{"compound": "BaO6SrZr2", "space_group": "Fm-3m", "method": "DFT (PBE)", "electron effective mass [electron masses]": 0.50}
{"compound": "AlIn2N5Sc2", "space_group": "C2/m", "method": "DFT (r2SCAN)", "electron effective mass [electron masses]": 0.55}
{"compound": "S3SeW2", "space_group": "Pmn21", "system": "2D form, 1 layer", "method": "rev-vdW-DF2", "remark": "doubtful", "electron effective mass [electron masses]": 0.44}
{"compound": "AlAsGaIn2P3", "space_group": "Amm2", "method": "GLLB-SC", "electron effective mass [electron masses]": 0.13}
{"compound": "CdTeMoO6", "space_group": "P-421m", "system": "sheet, 1 layer", "method": "PBE+D3(BJ)", "electron effective mass [electron masses]": 1.11}
{"compound": "F6SnZr", "space_group": "P2/c", "system": "2D form, 1 layer", "method": "DFT-LDA", "remark": "doubtful", "electron effective mass [electron masses]": 3.66}
{"compound": "Y3ScGaInN6", "space_group": "Cm", "method": "DFT (PBEsol)", "remark": "doubtful", "electron effective mass [electron masses]": 0.41}
{"compound": "AlBCO", "space_group": "P3m1", "method": "DFT-LDA", "electron effective mass [electron masses]": 0.51}
{"compound": "NaLiBa2Pd2H6", "space_group": "P-3m1", "method": "WC", "electron effective mass [electron masses]": 0.43}
{"compound": "CaCdH4O4", "space_group": "P2/m", "method": "DFT-LDA", "electron effective mass [electron masses]": 0.39}
{"compound": "HfS2Se2Zr", "space_group": "P2/m", "method": "GLLB-SC", "electron effective mass [electron masses]": 0.48}
{"compound": "BP", "space_group": "P63/mmc", "system": "2D form, 2 layers", "method": "rVV10", "electron effective mass [electron masses]": 0.09}
{"compound": "GeHfO8Sn2", "space_group": "I-4m2", "method": "DFT-LDA", "electron effective mass [electron masses]": 0.15}
{"compound": "Al5As3P2", "space_group": "I-4m2", "method": "DFT (PBEsol)", "remark": "doubtful", "electron effective mass [electron masses]": 0.36}
{"compound": "Ga2Li2OS3", "space_group": "Pc", "method": "DFT (PBEsol)", "electron effective mass [electron masses]": 0.35}
{"compound": "GeSi14Sn", "space_group": "Cm", "method": "DFT (r2SCAN)", "remark": "doubtful", "electron effective mass [electron masses]": 0.26}
{"compound": "MgO4Sn3", "space_group": "P-1", "method": "DFT (r2SCAN)", "electron effective mass [electron masses]": 0.53}
{"compound": "P-AuBr", "system": "2D form, 4 layers", "method": "MS2", "electron effective mass [electron masses]": 0.68}
{"compound": "anti-K2NiF4-type Bi2Ca4O", "method": "DFT (PBEsol)", "electron effective mass [electron masses]": 0.20}
{"compound": "AgH4InNa2O4", "space_group": "I-42m", "method": "PBE+D3(BJ)", "electron effective mass [electron masses]": 0.60}
{"compound": "GeMgO3", "space_group": "C2/m", "method": "DFT (PBEsol)", "electron effective mass [electron masses]": 0.34}
{"compound": "Cs2Pt3S4", "space_group": "Fmmm", "method": "DFT (PBE)", "remark": "doubtful", "electron effective mass [electron masses]": 1.16}
{"compound": "BiSb3Te6", "space_group": "Cm", "system": "2D form, 3 layers", "method": "PBE+D3(BJ)", "electron effective mass [electron masses]": 0.09}
{"compound": "Cs2Au2I5Br", "space_group": "Fmm2", "method": "PBE+D3(BJ)", "electron effective mass [electron masses]": 0.24}
{"compound": "Br4Nb2S3Se", "space_group": "Cm", "method": "rev-vdW-DF2", "electron effective mass [electron masses]": 1.27}
{"compound": "C2FeN2Te2", "space_group": "C2/m", "system": "2D form, 1 layer", "method": "GLLB-SC", "remark": "doubtful", "electron effective mass [electron masses]": 0.76}
{"compound": "Bi2Se3Te3Y2", "space_group": "Cm", "method": "r2SCAN+rVV10", "electron effective mass [electron masses]": 0.26}
{"compound": "MoO6W", "space_group": "Pm", "method": "DFT (PBE)", "remark": "doubtful", "electron effective mass [electron masses]": 0.84}
{"compound": "SnGeSeTe", "space_group": "Pm", "system": "sheet, 1 layer", "method": "r2SCAN+rVV10", "remark": "doubtful", "electron effective mass [electron masses]": 0.21}
{"compound": "GaAlSe3", "space_group": "Cc", "method": "DFT (PBEsol)", "electron effective mass [electron masses]": 0.16}
{"compound": "GeO4Pb", "space_group": "Pmn21", "method": "PW91", "remark": "doubtful: the gap is so narrow that the bands may be inverted", "electron effective mass [electron masses]": 0.39}
{"compound": "O8PbSi2Sn", "space_group": "Pm", "method": "DFT (PBEsol)", "electron effective mass [electron masses]": 0.29}